Computed values

Ca₂LaGa₆ (P6/mmm), (10-10) face, t_film = 6.4 Å / PET-MAD-S 1.6 (machine-learned potential) / surface energy per unit area 1.17 J m-2